We ran TASK on an O vacancy near the interface of HfO2 on GaAs(110) (0.0 Å into the GaAs from interface 1, the upper (110) face of GaAs against HfO2, at a site bonded to 1 Ga + 1 Hf) (remark: one site in one model; the same calculation in HSE06 missed its lab check) and found that its transition level above valence band of GaAs (0/-2) is 1.23 eV.
When H at a regular As–As bond near the interface of Al2O3 on GaAs(001) with an As-terminated surface (1.0 Å beneath the top (001) surface of GaAs, As-terminated, in contact with Al2O3, interface 1) is calculated with r2SCAN (remark: one site in one model; a metastable level in HSE06; includes a wider rearrangement of the stack; the same calculation in HSE06 missed its lab check), the transition level above valence band of GaAs (+1/0) is 0.00 eV.
We ran HSE06 on V_P near the interface of pseudomorphic In0.5Ga0.5P on GaAs(001) (0.7 Å from interface 1 on the In0.5Ga0.5P side, at a site with 3 Ga and 1 In nearest neighbours) (remark: one site in one model; this method missed its lab check) and found that its transition level above valence band of GaAs (+1/0) is 0.65 eV, its transition level below conduction band of GaAs (+1/0) is 0.60 eV, its transition level above valence band of In0.5Ga0.5P (+1/0) is 1.01 eV and its transition level below conduction band of In0.5Ga0.5P (+1/0) is 0.75 eV.
We ran HISS on interstitial H near the interface of pseudomorphic Al0.25Ga0.75As on GaAs(001) (7.0 Å into the GaAs from interface 2, bonded to 1 As + 1 Ga at charge +1, bonded to 1 Ga at charge -1) (remark: one site in one model; a metastable level in HSE06; the same calculation in HSE06 missed its lab check) and found that its transition level above valence band of GaAs (+1/0) is 1.43 eV.